At the r2SCAN meta-GGA level, the (001) surface plane of manganese tungsten oxide (MnWO₄) (space group #13) (10.0 Å film) shows an E_vac − E_CBM of 4.15 eV.
At the PBE+D3(BJ) level, a 2D sheet of In₃SSe₂ (space group #8) (2 layers) shows an energy of cleavage of 0.32 J m⁻².
At the DFT-LDA level, a neutral N interstitial in TiTaAl6 (space group Cmmm) (32-atom cell) shows a largest displacement of a host atom of 0.103 Å.
At the DFT (PBE) level, the (001) surface plane of intermetallic IrPt₄ (space group #87) (3.9 Å film) shows a mean NN distance of 2.654 Å, a geometric slab thickness excluding atomic radii of 1.949 Å and a closest atom–atom distance of 2.654 Å.
According to HSE06 hybrid DFT, a 2D sheet of CSi has a theoretical energy gap of 3.33 eV.
At the PBE+D3(BJ) level, a 2D sheet of vanadium selenide (VSe₂) (space group #164) (3 layers) (remark: not the ground state) shows a density of states N(E) averaged over approximately E_F ± 0.2 eV of 0.703 states/eV per atom, a spin polarization near the Fermi level of -2.80 % and a highest spin magnetic moment among all atomic sites of 0.390 Bohr magnetons.
At the DFT-LDA level, a (010) film of TiPtSi2 (about 13 Å thick (on the ordered crystal's own axes), with Ir for the outermost Pt) (remark: doubtful) shows a density of states N(E) averaged over approximately E_F ± 0.2 eV of 0.598 states/eV per atom.
At the DFT (PBE) level, the (100) surface of ZrNiGe2 (space group Pmn21) (7.9 Å film) shows a density of states N(E) averaged over approximately E_F ± 0.2 eV of 0.536 states/eV per atom.
According to DFT (PBE), the (010) surface of W3MoSi8 (space group Immm) (3.9 Å film) has a mean NN distance of 2.516 Å, a geometric slab thickness excluding atomic radii of 2.493 Å and a closest atom–atom distance of 2.462 Å.
At the r2SCAN meta-GGA level, substitutional Pd on the Ru site (next to 6 Pt and 6 Ru) in intermetallic Ru₂Pt (space group #155) (1 in 16) shows a cell parameter a of 4.741 Å, a lattice constant c of 13.12 Å, an average distance from the impurity site to the 12 nearest atoms of 2.740 Å and a volumetric strain based on volume per atom of 0.496 %.
At the DFT-LDA level, the (010) surface plane of zirconium arsenide (ZrAs₂) (space group #62) (7.3 Å film) shows a mean NN distance of 2.628 Å, a geometric slab thickness excluding atomic radii of 5.983 Å and a closest atom–atom distance of 2.532 Å.
According to DFT (PBEsol), the (010) surface of MgCd3O4 (space group Amm2) (4.3 Å film) has an electron work function of 5.37 eV.